| Crystal | Symmetry | Theory | Total magnetic moment per atom [Bohr magnetons per atom] |
|---|---|---|---|
| Ni2FeB | No. 62 | r²SCAN | 0.82 |
| BiTlK | No. 12 | r²SCAN | 0.00 |
| V2ZrO4 | No. 65 | r²SCAN+U | 0.00 |
| TiLi8S6 | No. 185 | r²SCAN | 0.00 |
| MgAg2SiSe4 | No. 82 | r²SCAN+rVV10 | 0.00 |
| GaAu3Ag2 | No. 15 | r²SCAN | 0.00 |
| ZrHf5N5 | No. 12 | r²SCAN | 0.00 |
| Cs2NiO2 | I4/mmm | r²SCAN+U | 0.00 |
| Ca2GeO4 | Pnma | r²SCAN0 | 0.00 |
| SnGeO3 | R-3 | r²SCAN+rVV10 | 0.00 |
| SbSiTe3 | No. 148 | r²SCAN+D3 | 0.00 |
| HfSe | No. 187 | r²SCAN+rVV10 | 0.00 |